Compound & Space group & Method & Remark & Formation energy [eV per atom] & experiment \\
\hline
PbTe3 & P4/mmm & r2SCAN meta-GGA & - & -0.18 & - \\
Y6Ag3AuIn2 & I4mm & SevenNet-0 (machine-learned potential) & - & -0.50 & - \\
Ga2B2As2PSb & P2 & r2SCAN+SOC & - & -0.01 & - \\
MgInNO & Pmc21 & HSE06 hybrid DFT & - & -1.13 & - \\
Li9NS3 & Pm-3m & DFT-LDA & doubtful: it includes the strain energy of another functional's geometry & -1.24 & - \\
InCu3Ba & I4mm & r2SCAN+SOC & - & -0.04 & - \\
InAuTe4 & C2/m & DFT (PBEsol) & - & -0.12 & - \\
AuMoNb2 & Fm-3m & MACE-MPA-0 (machine-learned potential) & - & 0.07 & - \\
ZnHg3MgTe5 & R3m & PET-OMAD-S (machine-learned potential) & - & -0.31 & - \\
Pt2Sn2S2Te5Se & Cm & DFT (PBEsol) & - & -0.27 & - \\
BaCaGeBi & Pmmm & PET-OMAD-S (machine-learned potential) & - & -0.56 & - \\
TiLi2Cl6 & R-3 & r2SCAN+D3(BJ) & - & -1.99 & - \\
Al2AuNi & P3m1 & HSE06 hybrid DFT & - & -0.15 & - \\
GeSnS3Se & Pm & r2SCAN+D3(BJ) & - & -0.40 & - \\
silver gallium diselenide & P3m1 & HSE06 hybrid DFT & doubtful: it includes the strain energy of another functional's geometry & -0.42 & AgGaSe2 (I-42d): formation enthalpy -239.4 kJ/mol, or -0.6203 eV/atom (298 K, EMF) \\
HfLiNi & I4mm & AM05 & - & -0.03 & - \\
InGa2AsSb2 & P3m1 & HSE06 hybrid DFT & - & -0.23 & - \\
ordered SiSe0.5S1.5 & C2 & PET-OMAD-S+D3(BJ) (machine-learned potential) & - & -0.67 & - \\
Pt2PdSb2 & R-3m & DFT-LDA & doubtful: it includes the strain energy of another functional's geometry & -0.38 & - \\
TaMn2S6 & C2/m & DFT (PBEsol) & doubtful: it includes the strain energy of another functional's geometry & -0.86 & - \\
half-Heusler GaPtTa & - & SCAN & - & -0.89 & - \\
Ag2Cs3I & P4/mmm & SevenNet-l3i5 (machine-learned potential) & - & -0.47 & - \\
Au2Al & I4/mcm & WC & doubtful: it includes the strain energy of another functional's geometry & -0.22 & Au2Al (γ): formation enthalpy -0.3617 eV/atom \\
La2RhAu & Amm2 & vdW-DF-C09 & doubtful: it includes the strain energy of another functional's geometry & -0.72 & - \\
Re3CuV4As4 & I4mm & r2SCAN meta-GGA & - & -0.10 & - \\
KCN & Pmmn & TM & - & -0.33 & KCN (Fm-3m): formation enthalpy -112.5 kJ/mol (298 K) \\
Y6Ge2TeSe3 & C2 & r2SCAN meta-GGA & - & -1.75 & - \\
Rh3Ru3MoTa & P-6m2 & HSE06 hybrid DFT & doubtful: it includes the strain energy of another functional's geometry & -0.38 & - \\
CuW2 & Fmmm & DFT-LDA & - & 0.25 & - \\
V3Ti & Fm-3m & DFT (PBEsol) & - & 0.07 & - \\
NaCu3O2 & P2 & r2SCAN meta-GGA & - & -0.73 & - \\
Zn4CdSSe4 & R3m & DFT-LDA & doubtful: it includes the strain energy of another functional's geometry & -0.64 & - \\